Calculations on the reactant complex of the gas-phase oxidative addition WCp2 + N2H4 → W(NH2)2Cp2 (triplet electronic state) with ωB97X-D3(BJ) yield a length of the nitrogen–nitrogen bond that breaks during the reaction of 1.43 angstrom, a Mayer bond order of the nitrogen–nitrogen bond that breaks during the reaction of 1.09, a W–N distance for the shorter bond formed in the reaction of 3.85 angstrom, a Mayer bond order (MBO) of the shorter W–N bond made in the reaction of 0.03, a tungsten–nitrogen distance of the longer bond formed during the reaction of 4.01 angstrom and a MBO of the longer W–N bond formed by the reaction of 0.00.